DFT results

compound & space group & case & functional & e²qQ/h of ²⁷Al [MHz] & net spin within the atom's Voronoi cell [electrons] \\
\hline
wurtzite AlN & P63mc & Mg on Al's site next to Ti on Al's site, charge -1, spin 1/2, about Cs symmetry, nucleus: Al with 4 N at 1.87 to 1.91 Å, 3.18 Å from the atom with the most spin, mean of 2 alike & r2SCAN on HSE06 geometries & -2.69 & 0.008 \\
alpha-aluminum oxide & - & point defect $\mathrm{Ir_{Al}}$, charge +3, spin 3/2, about C3 symmetry, nucleus: Al with 6 O at 1.78 to 2.12 Å, 2.92 Å from the atom with the most spin, mean of 3 alike & DD-PBE0 on HSE06 geometries & -4.57 & 0.002 \\